First-principles data

When CoMn (Pmma) is calculated with r2SCAN meta-GGA, the longest center-to-vertex distance in the Co coordination polyhedron is 2.463 Å. When CoMnNiPt (Pmmm) ((001) biaxial strain, ε = -0.75%) is calculated with r2SCAN meta-GGA, the longest center-to-vertex distance in the Co coordination polyhedron is 2.634 Å and the perpendicular strain ε<sub>⊥</sub> along the (001) normal is 0.808 %. We ran r2SCAN meta-GGA on monoclinic As<sub>2</sub>Co (+0.5% strain applied along the [010] axis) and found that its longest center-to-vertex distance in the Co coordination polyhedron is 2.399 Å and its mean ε<sub>trans</sub> is -0.062 %. When CoNi<sub>4</sub>Pd (Cmmm) ((001) biaxial strain, ε = +2.25%) is calculated with r2SCAN meta-GGA, the longest center-to-vertex distance in the Co coordination polyhedron is 2.619 Å and the perpendicular strain ε<sub>⊥</sub> along the (001) normal is -1.808 %. We ran r2SCAN meta-GGA on WMoIrCo (Pmmm) and found that its longest center-to-vertex distance in the Co coordination polyhedron is 2.702 Å. We ran r2SCAN meta-GGA on La2CoRh2Ni (C2/m) (+1.6% uniaxial strain along [010]) and found that its longest center-to-vertex distance in the Co coordination polyhedron is 2.638 Å and its mean ε<sub>trans</sub> is -0.569 %. We ran r2SCAN meta-GGA on Ti2Rh2Co3Ni (Fmmm) (+2.4% uniaxial strain along [001]) and found that its longest center-to-vertex distance in the Co coordination polyhedron is 2.619 Å and its mean ε<sub>trans</sub> is -0.737 %. We ran r²SCAN+rVV10 on CoPtSe<sub>4</sub> (P2/m) (+1.5% strain applied along the [010] axis) and found that its longest center-to-vertex distance in the Co coordination polyhedron is 2.394 Å and its mean ε<sub>trans</sub> is -0.448 %. When Al<sub>3</sub>Co<sub>2</sub>Ni (C2/m) ((001) biaxial strain, ε = -1.5%) is calculated with r2SCAN meta-GGA, the longest center-to-vertex distance in the Co coordination polyhedron is 2.976 Å and the perpendicular strain ε<sub>⊥</sub> along the (001) normal is 1.591 %. We ran r2SCAN meta-GGA on Zr2CoSi2 (C2/m) (-0.8% uniaxial strain along [010]) and found that its longest center-to-vertex distance in the Co coordination polyhedron is 2.409 Å and its mean ε<sub>trans</sub> is 0.258 %. When CoSi (Pnma) ((001) biaxial strain, ε = -2.4%) is calculated with r2SCAN meta-GGA, the longest center-to-vertex distance in the Co coordination polyhedron is 2.363 Å and the perpendicular strain ε<sub>⊥</sub> along the (001) normal is 2.040 %. When CoGe (Pnma) ((010) biaxial strain, ε = -3%) is calculated with r2SCAN meta-GGA, the longest center-to-vertex distance in the Co coordination polyhedron is 2.415 Å and the perpendicular strain ε<sub>⊥</sub> along the (010) normal is 6.263 %. We ran r2SCAN meta-GGA on CoMo<sub>3</sub> (Immm) (+0.5% strain applied along the [001] axis) and found that its longest center-to-vertex distance in the Co coordination polyhedron is 3.135 Å. When AlCoRu (Cmcm) ((001) biaxial strain, ε = +0.8%) is calculated with r2SCAN meta-GGA, the longest center-to-vertex distance in the Co coordination polyhedron is 2.993 Å and the perpendicular strain ε<sub>⊥</sub> along the (001) normal is -0.483 %. When CoMo<sub>4</sub>Nb (Cmm2) ((001) biaxial strain, ε = +2.4%) is calculated with r2SCAN meta-GGA, the longest center-to-vertex distance in the Co coordination polyhedron is 2.877 Å and the perpendicular strain ε<sub>⊥</sub> along the (001) normal is -2.344 %. When Cl<sub>5</sub>CoFSn (P1) is calculated with HSE06 hybrid DFT, the longest center-to-vertex distance in the Co coordination polyhedron is 2.508 Å.